Simulation summary

Au7W in #229 / PBE (remark: doubtful: the cell and its end members may not have kept one structure) / mixing energy relative to W and Au in the Im-3m structure 382.6 meV per atom
Zn2BeS3 in #156 / r2SCAN / E_f -1.02 eV atom⁻¹
ordered Mg0.5Zn0.5O in #123, (110) surface plane, 4.2 Å film / PBEsol / electron affinity 3.35 eV
Sn3Au in #123, (110) surface plane, 8.4 Å film / PET-MAD-S 1.6 (machine-learned potential) / specific surface energy 0.51 J/m2